Calculated properties

Compound  Case  Functional  Remark  Result
amorphous SiO2 surface with an OH density of 4.1 nm⁻²  reaction O-H* + O-WCl4* → (O)2WCl3* + HCl (later ligand exchange; following O-H* + WCl5 → O-WCl4* + HCl; the grafted W is bonded to one O and one OH of the surface), 1.45 nm² supercell  transition-state theory on rev-vdW-DF2//r2SCAN+rVV10  r2SCAN+rVV10 missed its lab check on barriers; a higher saddle may lie on the way; a lower path may exist; one patch of a glass that a learned potential made; the products lie above the transition state  log₁₀ of the first-order rate constant for barrier crossing at 100 °C, in s⁻¹ 5.7; log₁₀ of the first-order rate constant for barrier crossing at 200 °C, in s⁻¹ 7.1; log₁₀ of the first-order rate constant for barrier crossing at 300 °C, in s⁻¹ 8.1; log₁₀ of the first-order rate constant for barrier crossing at 400 °C, in s⁻¹ 8.7
Cl-covered Si(001)-2×1 with rebonded SB steps  reaction SiH3(g) + Cl* → SiH3Cl(g) (abstraction by a radical) at a surface Si atom that is rebonded to a step, 4.73 nm² cell  transition-state theory on HSE06-D3(BJ)//r2SCAN+rVV10  r2SCAN+rVV10 missed its lab check on barriers; a barrierless path may exist; an electron probably moves on adsorption; its electronic state is in doubt; the surface has already gained unpaired spins  log10 k (s⁻¹) for barrier crossing from the adsorbed state, 400 °C 12.2